We ran DFT (r2SCAN) on NaIrS$_2$O$_8$ (space group C2/m, No. 12) and found that its electron density of states mass is 9.4 m_e, its effective density of conduction states at 300 K is 7.2e+20 per cm³, its distance to the next conduction band is 0.51 eV, its hole mass is 3.6 m_e, its hole density of states mass is 12 m_e and its effective density of valence states at 300 K is 1.1e+21 per cm³. When TlAcUO6 (space group P-31c) is calculated with DFT (r2SCAN), the computed least direct gap is 2.27 eV and the computed band gap with spin-orbit coupling is 1.92 eV. We ran DFT (r2SCAN) on Cd$_2$SrCs$_2$O$_4$ (space group C2/m, No. 12) and found that its mean electron effective mass is 0.41 m_e. We ran DFT (r2SCAN) on Sn$_5$Ga (space group Cmmm, No. 65) and found that its mean Bader basin volume (Ga) is 21.0 Å³ and its mean Bader basin volume (Sn) is 26.8 Å³.